Simulation summary

| formula | system | method | remark | Arrhenius activation energy of molecular desorption (250 °C) [eV] | log10 of the rate constant of molecular desorption in s⁻¹ (150 °C) | log10 of the rate constant of molecular desorption in s⁻¹ (250 °C) | log10 of the rate constant of molecular desorption in s⁻¹ (350 °C) |
|---|---|---|---|---|---|---|---|
| bare Cu(111) | RuO4 adsorbed on a full inhibitor layer of butyltrihydroxysilane (bound by Si(nBu)(OH)3 → SiC4H11O3* + ½ H2; 5.4 per nm²), less one molecule per cell,, 1.48 nm² cell | transition-state theory on rev-vdW-DF2//r2SCAN+rVV10 | not checked against measurements; it binds more strongly between the inhibitors; the reference layer relaxed to a lower form; with estimated vibrations | 0.69 | 7.2 | 8.8 | 9.8 |